Calculated properties

HSE06 on r²SCAN geometries predicts that an O atom (bonded to 2 In and 1 Ga at 1.81 to 2.13 Å) in a-In-Ga-O (cation ratio In:Ga = 1:1) (defect-free, quenched sample 8) (remark: such values missed their lab check; a learned potential made the glass) has an oxygen-17 quadrupolar coupling C_Q of 5.96 MHz. HSE06 on r²SCAN geometries predicts that an O atom (bonded to 1 In and 2 Ga; 3.00 Å from the defect) at an O vacancy (charge 0; the missing O was bonded to 1 In and 2 Ga; nearest metals Ga at 1.3 Å, Ga at 1.8 Å, In at 2.4 Å, Ga at 3.3 Å and Ga at 3.6 Å) in amorphous In-Ga oxide (In:Ga = 1:5) (remark: such values missed their lab check; a learned potential made the glass) has an oxygen-17 quadrupolar coupling C_Q of 5.43 MHz. HSE06 on r²SCAN geometries gives an O atom (bonded to 3 In at 2.05 to 2.07 Å) in amorphous In-Ga-Zn oxide (In:Ga:Zn = 1:1:2) (defect-free, quenched sample 7) (remark: such values missed their lab check; a learned potential made the glass) an oxygen-17 quadrupolar coupling C_Q of 5.22 MHz. DFT (r2SCAN) gives an O atom (bonded to 3 Ga at 1.87 to 1.93 Å) in a-In-Ga-O (cation ratio In:Ga = 1:2) (defect-free, quenched sample 3) (remark: such values missed their lab check; a learned potential made the glass) an oxygen-17 quadrupolar coupling C_Q of 5.64 MHz and an EFG tensor asymmetry of 0.42. DFT (r2SCAN) predicts that an O atom (bonded to 2 Ga and 1 Zn; to 2 Ga and 2 Zn without the defect; 2.97 Å from the defect) at interstitial H (charge -1; as a hydroxyl; nearest metals Zn at 2.5 Å, Zn at 2.6 Å, Ga at 2.7 Å, Zn at 2.7 Å and Ga at 2.7 Å) in a-Ga-Zn-O (cation ratio Ga:Zn = 1:2) (remark: such values missed their lab check; a learned potential made the glass; metals trap two of the electrons, and in HSE06 such forms are almost never as stable as charge +1; includes a lasting rearrangement of the glass) has an oxygen-17 quadrupolar coupling C_Q of 4.03 MHz and an EFG tensor asymmetry of 0.75. DFT (r2SCAN) predicts that an O atom (bonded to 4 Zn; 2.78 Å from the defect) at an O vacancy holding one H (charge -1; as H on metal; the missing O was bonded to 2 Ga and 1 Zn; nearest metals Ga at 1.4 Å, Ga at 1.6 Å, Zn at 1.7 Å, Zn at 3.2 Å and Zn at 3.3 Å) in a-Ga-Zn-O (cation ratio Ga:Zn = 1:5) (remark: such values missed their lab check; a learned potential made the glass; it may ionize in a larger cell; metals trap two of the electrons, and in HSE06 such forms are almost never as stable as charge +1) has an oxygen-17 quadrupolar coupling C_Q of 1.66 MHz and an EFG tensor asymmetry of 0.51. LAK on r²SCAN geometries predicts that an O atom (bonded to 2 Ga and 1 Zn; 2.55 Å from the defect) at an O vacancy (charge +2; the missing O was bonded to 3 Ga and 1 Zn; nearest metals Ga at 2.4 Å, Ga at 2.4 Å, Ga at 2.5 Å, Zn at 2.7 Å and Zn at 3.0 Å) in a-Ga-Zn-O (cation ratio Ga:Zn = 2:1) (remark: such values missed their lab check; a learned potential made the glass; includes a lasting rearrangement of the glass; the sign means little, as η is near 1) has an oxygen-17 quadrupolar coupling C_Q of -5.46 MHz. HSE06 on r²SCAN geometries gives an O atom (bonded to 2 In, 1 Ga and 1 Zn; to 1 In, 1 Ga and 2 Zn without the defect; 1.74 Å from the defect) at an O vacancy holding one H (charge +1; as H on metal; the missing O was bonded to 2 In and 2 Zn; nearest metals In at 1.9 Å, Zn at 2.0 Å, Zn at 2.4 Å, In at 2.6 Å and Ga at 3.5 Å) in amorphous multicomponent oxide with In, Ga and Zn cations in a mole ratio of 5:1:3 (remark: such values missed their lab check; a learned potential made the glass; the sign means little, as η is near 1) an oxygen-17 quadrupolar coupling C_Q of 2.57 MHz. DFT (r2SCAN) gives an O atom (bonded to 4 In; 2.77 Å from the defect) at interstitial H (charge -1; as a hydroxyl; nearest metals In at 2.5 Å, In at 2.7 Å, In at 2.8 Å, In at 3.2 Å and In at 3.3 Å) in amorphous multicomponent oxide with In, Ga and Zn cations in a mole ratio of 4:1:1 (remark: such values missed their lab check; a learned potential made the glass; metals trap two of the electrons, and in HSE06 such forms are almost never as stable as charge +1; includes a lasting rearrangement of the glass) an oxygen-17 quadrupolar coupling C_Q of 3.08 MHz and an EFG tensor asymmetry of 0.12. HSE06 on r²SCAN geometries predicts that an O atom (bonded to 2 In and 2 Zn at 1.99 to 2.17 Å) in amorphous In-Zn oxide (In:Zn = 2:1) (defect-free, quenched sample 6) (remark: such values missed their lab check; a learned potential made the glass) has an oxygen-17 quadrupolar coupling C_Q of -2.16 MHz. DFT (r2SCAN) predicts that an O atom (bonded to 1 In, 1 Ga and 1 Zn; 3.02 Å from the defect) at an O vacancy (charge 0; the missing O was bonded to 2 In and 2 Zn; nearest metals In at 1.3 Å, Zn at 2.1 Å, In at 2.4 Å, Zn at 3.1 Å and Zn at 3.1 Å) in amorphous multicomponent oxide with In, Ga and Zn cations in a mole ratio of 2:1:3 (remark: such values missed their lab check; a learned potential made the glass) has an oxygen-17 quadrupolar coupling C_Q of 5.08 MHz and an EFG tensor asymmetry of 0.40. DFT (r2SCAN) gives an O atom (bonded to 1 In, 2 Ga and 1 Zn; 2.84 Å from the defect) at an O vacancy (charge 0; the missing O was bonded to 1 In and 2 Ga; nearest metals Ga at 1.6 Å, In at 1.7 Å, Ga at 2.8 Å, Ga at 3.2 Å and Ga at 3.6 Å) in amorphous multicomponent oxide with In, Ga and Zn cations in a mole ratio of 2:3:1 (remark: such values missed their lab check; a learned potential made the glass; includes a lasting rearrangement of the glass) an oxygen-17 quadrupolar coupling C_Q of 2.22 MHz and an EFG tensor asymmetry of 0.75. HSE06 on r²SCAN geometries gives an O atom (bonded to 2 In and 1 Ga; 2.80 Å from the defect) at an O vacancy (charge 0; the missing O was bonded to 1 In and 2 Ga; nearest metals Ga at 1.5 Å, Ga at 1.7 Å, In at 2.7 Å, Ga at 3.3 Å and Zn at 3.6 Å) in amorphous multicomponent oxide with In, Ga and Zn cations in a mole ratio of 3:2:1 (remark: such values missed their lab check; a learned potential made the glass) an oxygen-17 quadrupolar coupling C_Q of 5.34 MHz. DFT (r2SCAN) gives an O atom (bonded to 2 Ga and 2 Zn at 1.89 to 2.13 Å) in a-Ga-Zn-O (cation ratio Ga:Zn = 1:1) (defect-free, quenched sample 6) (remark: such values missed their lab check; a learned potential made the glass) an oxygen-17 quadrupolar coupling C_Q of 2.59 MHz and an EFG tensor asymmetry of 0.81. DFT (r2SCAN) gives an O atom (bonded to 3 In and 1 Ga at 1.85 to 2.54 Å) in amorphous In-Ga oxide (In:Ga = 2:1) (defect-free, quenched sample 7) (remark: such values missed their lab check; a learned potential made the glass) an oxygen-17 quadrupolar coupling C_Q of 3.56 MHz and an EFG tensor asymmetry of 0.28. LAK on r²SCAN geometries gives an O atom (bonded to 3 Ga; 2.71 Å from the defect) at an O vacancy (charge +2; the missing O was bonded to 3 Ga; nearest metals Ga at 1.9 Å, Ga at 2.2 Å, Ga at 2.3 Å, Ga at 3.0 Å and Ga at 3.5 Å) in a-Ga-Zn-O (cation ratio Ga:Zn = 5:1) (remark: such values missed their lab check; a learned potential made the glass) an oxygen-17 quadrupolar coupling C_Q of 4.03 MHz.